free-standing (101) slab of tetragonal (P42/nmc) HfO<sub>2</sub> with 6 cation layers, indexed on a 3.6 × 3.6 × 5.2 Å cell, with 2 H2O taken up on each face, doped with 1 La for Hf and 1 interstitial H per 45 Å² cell, dopants in the outermost cation layer at the face with the lower vacuum level before doping by LDA on r2SCAN+rVV10 geometries (remark: the same calculation in r2SCAN+rVV10 missed its lab check; includes the doped film's leaving its phase) => segregation energy from the film's middle (negative if favorable) -1.809 eV per La